Computed values

Crystal & Symmetry & Case & Method & Remark & ω_max(Γ) [cm⁻¹] \\
\hline
Mn3PtPdNi7 & Pmmm & - & SevenNet-l3i5 (machine-learned potential) & without LO-TO splitting & 273 \\
U2RhC2 & I4/mmm, No. 139 & - & DFT (PBEsol) & without LO-TO splitting & 616 \\
URuIn5 & P4/mmm, No. 123 & - & MACE-MPA-0 (machine-learned potential) & not the ground state; without LO-TO splitting & 189 \\
CsKSb3 & Fmmm, No. 69 & - & DFT (PBEsol) & without LO-TO splitting & 185 \\
Y4HfAu5 & P4/mmm, No. 123 & - & MACE-MPA-0 (machine-learned potential) & without LO-TO splitting & 144 \\
MnGeN2 & P6_3/mmc, No. 194 & - & SevenNet-l3i5 (machine-learned potential) & without LO-TO splitting & 743 \\
LaYSbP & R3m, No. 160 & - & HISS & without LO-TO splitting & 239 \\
beta-brass (CuZn) & Pm-3m, No. 221 & under biaxial strain of +0.75% in the (111) plane & DFT (PBEsol) & without LO-TO splitting & 215 \\
Ga7P3AsSb3 & Imm2, No. 44 & - & PET-OMAD-S (machine-learned potential) & without LO-TO splitting & 242 \\
CoIr2Pd2 & I4/mmm, No. 139 & - & MACE-MPA-0 (machine-learned potential) & without LO-TO splitting & 216 \\
Pt6CoSi7 & P4/mmm & - & DFT (PBEsol) & without LO-TO splitting & 399 \\
W2Ru7Pt & P3m1, No. 156 & - & SevenNet-0 (machine-learned potential) & without LO-TO splitting & 234 \\
BaCa2Al & Cmcm, No. 63 & - & MACE-MPA-0 (machine-learned potential) & doubtful: it relaxed to a cell whose proportions differ from the given one's by over 8%; without LO-TO splitting & 177 \\
Ca2V2S3O3 & Fmm2, No. 42 & - & PET-OMat-S (machine-learned potential) & not the ground state; doubtful: it relaxed to a cell whose proportions differ from the given one's by over 8%; without LO-TO splitting & 791 \\
V5Al2C3 & R-3m, No. 166 & - & DFT (PBEsol) & without LO-TO splitting & 720 \\
C16H22O8 & P-1 & at 1 GPa & r²SCAN+D3(BJ) & without LO-TO splitting & 3172 \\
Pd3AuIn5Sn3 & Cm, No. 8 & - & SevenNet-0 (machine-learned potential) & without LO-TO splitting & 138 \\
L10 FePt & P4/mmm, No. 123 & - & DFT (PBEsol) & without LO-TO splitting & 239 \\
ordered ZnGa0.5Al0.5 & Pmma, No. 51 & - & MACE-MPA-0 (machine-learned potential) & without LO-TO splitting & 195 \\
Ru4Rh3 & I4/mmm, No. 139 & - & PET-OMat-S (machine-learned potential) & without LO-TO splitting & 227 \\
Fe6InSi & P-6m2, No. 187 & - & PET-OMat-S (machine-learned potential) & without LO-TO splitting & 299 \\
Pd4ZnO8 & R-3m, No. 166 & - & CHGNet 0.3.0 (machine-learned potential) & without LO-TO splitting & 455 \\
Mn2IrO4 & P2/m, No. 10 & - & DFT (PBEsol) & without LO-TO splitting & 519 \\
Al4ZrHfO10 & Amm2 & - & SevenNet-l3i5 (machine-learned potential) & without LO-TO splitting & 831 \\
HfZrVS6 & P3m1, No. 156 & - & MACE-MPA-0+D3(BJ) (machine-learned potential) & without LO-TO splitting & 345 \\
Ti8Co3Cu & C222, No. 21 & - & EAM (force field) & doubtful: it relaxed to a cell whose proportions differ from the given one's by over 8%; without LO-TO splitting & 338 \\
In6AsSb5 & Pmmm & - & PET-OMat-S (machine-learned potential) & without LO-TO splitting & 117 \\
Sc3CoAl3Ge2 & P-62m, No. 189 & - & PET-OMat-S (machine-learned potential) & without LO-TO splitting & 373 \\
C3H9In & P4_2/n, No. 86 & external pressure of 3 GPa & HSE06+D3(BJ) & without LO-TO splitting & 3233 \\
VCr2Mn3 & P4/mmm, No. 123 & - & MACE-MPA-0 (machine-learned potential) & without LO-TO splitting & 265 \\
ordered GeS0.5Te0.5 & R3m, No. 160 & - & MACE-MPA-0 (machine-learned potential) & without LO-TO splitting & 208 \\
V4N & Pm-3m & - & DFT (r2SCAN) & without LO-TO splitting & 709 \\